Simulation summary

formula & method & remark & binding energy of the free neutral atom to the sheet (positive if bound) [eV] \\
\hline
isolated iron adatom on an unsupported phosphorene monolayer & HSE06 & the same atoms are lower as another defect; not checked against measurements & 1.75 \\